First-principles data

ωB97X-D3(BJ) predicts that the transition state of the gas-phase abstraction PtCl2(CO)2 + GeH3 → PtCl(CO)2 + GeH3Cl (doublet path) has a total spin population on the atoms of the first reactant of 0.89. ωB97X-D3(BJ) predicts that the transition state of the gas-phase abstraction ScCp2Cl + SiH3 → ScCp2 + SiH3Cl (on the doublet potential energy surface) has a total spin population on the atoms of the first reactant of 0.61. ωB97X-D3(BJ) gives the product complex of the gas-phase ligand exchange MoCl5 + Al(C2H5)3 → Mo(C2H5)Cl4 + Al(C2H5)2Cl (doublet) a total spin population on the atoms of the first reactant of 1.05. ωB97X-D3(BJ) predicts that the reactant complex of the gas-phase abstraction CuI + SiCl3 → Cu + SiCl3I (in the doublet electronic state) has a total spin population on the atoms of the first reactant of 0.46.